Crystal	Case	Functional	Remark	Result
β-Si3N4(0001) with 6.0 Si-H and 6.0 NH per nm²	etch step (*N)2(*NH)SiH + HF(g) + H2O(g) → (*N)(*NH)SiHF + *NH + H2O(g) (HF breaking the Si-N back bond (to *N), with H2O as the proton's relay), 1.50 nm² cell	HSE06-D3(BJ)//r²SCAN+rVV10 with a ωB97M-V cluster correction	not checked against measurements	combined adsorption energy E_ads of both molecules in the pre-reaction complex (negative if favourable) -0.90 eV; relative energy of the separated products (separated reactants = 0) 0.01 eV; E(adsorbed products) − E(separated reactants) -0.30 eV
α-cristobalite SiO2(101) with 4.9 NH2 per nm²	etch step (*O)3Si(NH2) + HF(g) + H2O(g) → (*O)3SiF + H2O(g) + NH3(g) (HF replacing NH2, with H2O as the proton's relay), 1.63 nm² cell	r²SCAN+rVV10	not checked against measurements; the surface is metastable, as it has a lower form	combined adsorption energy E_ads of both molecules in the pre-reaction complex (negative if favourable) -1.37 eV; relative energy of the separated products (separated reactants = 0) -0.72 eV; overall reaction energy at the best site identified (reactants and products both separated) -0.85 eV; E(adsorbed products) − E(separated reactants) -1.62 eV; E_des (both gaseous products together) 0.90 eV